Simulation summary

We ran DFT-r2SCAN on YGa5Al (P4/mmm) and found that its heat of formation is -0.2 eV per atom.
When Hf2RhAu3 (P4mm) is calculated with DFT-r2SCAN, the heat of formation is -0.7 eV per atom.
We ran r2SCAN+rVV10 on Cs3AtCl2 (P-3m1) and found that its heat of formation is -2.0 eV per atom.
We ran DFT-r2SCAN on monoclinic As4 Co4 Zr3 (Pm, #6) and found that its heat of formation is -0.7 eV per atom.
When monoclinic C12H18O5 (Pc, #7) is calculated with r2SCAN+rVV10, the heat of formation is -0.4 eV per atom.
We ran DFT-r2SCAN on monoclinic Ba1 F8 La2 (C2/m, #12) and found that its heat of formation is -4.4 eV per atom.
We ran DFT-r2SCAN on monoclinic Hf1 Mn1 Zn11 (C2/m, #12) and found that its heat of formation is -0.1 eV per atom.
We ran r2SCAN+rVV10 on HgSiSe3 (P-1) and found that its heat of formation is -0.4 eV per atom.